PdPt2Sb2(11-20) slab [R-3m, rhombohedral], 8.0 Å slab / SG4 (remark: doubtful: it includes the strain energy of another functional's geometry) / γ_surf: 1.35 J/m^2